First-principles data

r2SCAN+rVV10 predicts that Ca₂HfO₄ (calcium hafnium oxide) (Pbca) has a formation energy of -3.54 eV/atom.
r2SCAN+rVV10 predicts that Li2CaSiO4 (Pmn21) has a formation energy of -2.94 eV/atom.
DFT (r2SCAN) gives ordered Ga₀.₅Al₁.₅O₃ (P-1) a formation energy of -2.99 eV/atom.
B3LYP gives α-Ga2O3 (R-3c) a formation energy of -1.94 eV/atom. Measurements on Ga2O3 (β, monoclinic, C2/m) find a formation enthalpy of -1089.1 kJ/mol.
HSEsol gives CsSmGeSe4 (P212121) a formation energy of -1.34 eV/atom.
DFT (r2SCAN) gives Zr₅PdSb₃ (zirconium palladium antimonide) (P6₃/mcm) (non-spin-polarized) a formation energy of -0.83 eV/atom.
rev-vdW-DF2 predicts that monoclinic TaTe₂ (C2/m) has a formation energy of -0.35 eV/atom.
r2SCAN+rVV10 predicts that ordered Ta₀.₅Nb₀.₅ (Cmmm) has a formation energy of 0.00 eV/atom.
r2SCAN+rVV10 gives ordered Mg₀.₅Zn₀.₅O (I-42d) a formation energy of -2.27 eV/atom.
DFT (r2SCAN) predicts that TaMo4 (I4/mmm) has a formation energy of -0.12 eV/atom.
DFT (r2SCAN) gives Sr8O7(O2) (Immm) (no spin) a formation energy of -2.77 eV/atom.
DFT (r2SCAN) predicts that zinc blende InAs has a formation energy of -0.39 eV/atom. In experiments on it, the formation enthalpy is -57.7 kJ/mol, or -0.299 eV/atom (ZnS type, 298 K).